| Formula | Case | Theory | Remark | Result |
|---|---|---|---|---|
| a-Ga0.7Al0.3O1.5 on top of gallium nitride | - | r2SCAN with hybrid band edges | a learned potential made the glass | valence band discontinuity (barrier for holes from GaN into Ga0.7Al0.3O1.5) 1.213 eV |
| gallium/6H-SiC(000-1) Schottky contact | - | r2SCAN with HSE06 band edges | this method failed its lab check | electron barrier height 2.04 eV; hole barrier height 0.87 eV |
| AlGaN (Al content 6.25%)/aluminum nitride interface on GaN(0001) | - | HSE06+SOC | - | conduction band step from Al0.0625Ga0.9375N to AlN 1.281 eV; calculated Eg(Al0.0625Ga0.9375N) 3.346 eV; calculated Eg(AlN) 5.080 eV |
| Pd2B/silicon(110) Schottky contact | - | r2SCAN with HSE06 band edges | this method failed its lab check | electron barrier height 0.51 eV; hole barrier height 0.61 eV |
| copper aluminum ditelluride (001)/Nb2Se9(001) heterojunction | - | r2SCAN+rVV10 with HSE06 band edges | - | valence band step from Nb2Se9 to CuAlTe2 0.36 eV; conduction band step from Nb2Se9 to CuAlTe2 0.98 eV |
| AgZn/silicon(111) Schottky contact | - | r²SCAN | - | interface energy E_int 0.84 J m⁻² |
| copper monotelluride (001)/germanium selenide (100) stack | - | r2SCAN+rVV10 | - | d_min (film–substrate) 3.48 angstrom; interface dipole potential -0.25 eV |
| Zn0.25Cd0.75S0.8125Se0.1875/Zn0.25Mg0.75S0.75Te0.25 interface on InP(001) | - | HSE06+SOC | - | conduction band step from Zn0.25Cd0.75S0.8125Se0.1875 to Zn0.25Mg0.75S0.75Te0.25 0.915 eV; valence band step from Zn0.25Mg0.75S0.75Te0.25 to Zn0.25Cd0.75S0.8125Se0.1875 -0.225 eV; calculated Eg(Zn0.25Cd0.75S0.8125Se0.1875) 2.033 eV; calculated Eg(Zn0.25Mg0.75S0.75Te0.25) 2.723 eV |
| aluminum nitride (10-10)/titanium carbide (100) stack | - | r2SCAN+rVV10 | this method missed its lab check | film electronic permittivity (out-of-plane) 4.20 |
| manganese(II) fluoride (100)/silver hexafluorotantalate (001) heterojunction | - | r2SCAN+rVV10 with HSE06 band edges | - | valence band step from AgTaF6 to MnF2 1.41 eV; conduction band step from AgTaF6 to MnF2 1.03 eV |
| zirconium nitride (100)/GST124(0001) stack | - | r2SCAN+rVV10 | this method failed a lab check: work of separation | work of separation per unit area 0.92 J m⁻² |
| CuZn(110)–platinum silicide (111) interface | - | r2SCAN+rVV10 | - | interface separation energy 2.55 J m⁻²; interfacial work of adhesion (bounded above by 2γ of the metal) 2.55 J m⁻²; angle of contact 55 °; separation between the metal and substrate slabs 1.75 angstrom |
| O_i at the CoSi2(001)/Si(001) interface, half plane of Co | 0.84×10¹⁴ per cm² | r²SCAN | an idealized interface; this method failed its lab check | electron barrier change due to interface doping, ΦBn(doped) − ΦBn(clean) -0.02 eV |
| Hg0.0625Zn0.9375Se0.8125Te0.1875/Zn0.25Cd0.75S0.25Se0.75 interface on InP(110) | - | HSE06+SOC | - | conduction band step from Hg0.0625Zn0.9375Se0.8125Te0.1875 to Zn0.25Cd0.75S0.25Se0.75 -0.327 eV; valence band step from Zn0.25Cd0.75S0.25Se0.75 to Hg0.0625Zn0.9375Se0.8125Te0.1875 0.391 eV; calculated Eg(Hg0.0625Zn0.9375Se0.8125Te0.1875) 1.608 eV; calculated Eg(Zn0.25Cd0.75S0.25Se0.75) 1.673 eV |
| aluminum arsenide/AlAsP (P content 81.25%) interface on GaAs(001) | - | HSE06+SOC | - | conduction band step from AlAs to AlAs0.1875P0.8125 -0.390 eV; valence band step from AlAs0.1875P0.8125 to AlAs 0.273 eV; calculated Eg(AlAs) 1.971 eV; calculated Eg(AlAs0.1875P0.8125) 1.854 eV |
| Fd-3m Ge(100) on F-43m SiC(110) | - | r2SCAN+rVV10 | - | work of separation per unit area 2.26 J m⁻²; d_min (film–substrate) 2.01 angstrom; interface dipole potential -0.58 eV |
| R-3m RbDyS2(10-14) on P-3m1 Ag2BaS2(10-11) | - | r2SCAN+rVV10 | - | work of separation per unit area 0.67 J m⁻²; d_min (film–substrate) 2.56 angstrom; interface dipole potential -0.08 eV |
| P63/mmc Zr3Al3C5(0001) on I-42d AgAlS2(101) | - | r2SCAN+rVV10 | this method failed a lab check: work of separation | work of separation per unit area 1.80 J m⁻² |
| a-LaYO3 on top of InGaAs2 | - | dielectric-dependent PBE0 | a learned potential made the glass; this method failed its lab check | calculated gate dielectric bandgap 5.386 eV |
| hexagonal lanthanum(0001)/barium zincate (10-10) stack | - | r2SCAN+rVV10 | - | d_min (film–substrate) 2.27 angstrom; interface dipole potential 0.81 eV |
| Ta2Ni/O-terminated diamond(111) Schottky contact | - | r²SCAN | - | interface energy E_int -4.06 J m⁻² |
| thulium oxyiodide (001)/potassium oxide (111) stack | - | r2SCAN+rVV10 | - | work of separation per unit area 0.20 J m⁻²; d_min (film–substrate) 3.71 angstrom; interface dipole potential 0.67 eV |
| 1L-Bi2Se3/tantalum disulfide | - | r2SCAN+rVV10 | - | work per unit area to rigidly separate the interface 0.269 J m⁻²; sheet-to-surface distance 3.233 angstrom; work function Φ of the contact 6.131 eV; vacuum level shift on adding the 2D layer -0.247 eV |
| β-Al0.25In0.5Ga1.25O3/β-(Al0.625Ga0.375)2O3 interface on β-Ga2O3(010) | - | a dielectric-dependent hybrid+SOC | this method failed a lab check: barrier for holes | valence band step from β-(Al0.625Ga0.375)2O3 to β-Al0.25In0.5Ga1.25O3 0.212 eV |